Calculated properties

Q: What does HSE06 on r²SCAN geometries give for an O atom (bonded to 3 In; 2.92 Å from the defect) at an O vacancy holding one H (charge +1; as H on metal; the missing O was bonded to 3 In; nearest metals In at 1.6 Å, In at 2.2 Å, In at 2.4 Å, In at 3.1 Å and In at 3.8 Å) in In2O3 with an amorphous structure (remark: such values missed their lab check; a learned potential made the glass; includes a lasting rearrangement of the glass)?
A: The ¹⁷O quadrupolar coupling constant C_Q is 4.52 MHz.